{"formula": "(001)-oriented orthorhombic WMo2Si6 surface", "sg": "Fmmm", "case": "20.3 Å thick layer", "xc": "GGA-PBEsol", "surface energy per unit area [J m⁻²]": 2.44}
{"formula": "delafossite CuAlO2", "sg": "R-3m", "case": "Br_O, 1/14 substitution", "xc": "HSE06", "theoretical largest energy gap near the Fermi level [eV]": 1.808, "theoretical E_gap (HOMO-LUMO) [eV]": 0.000}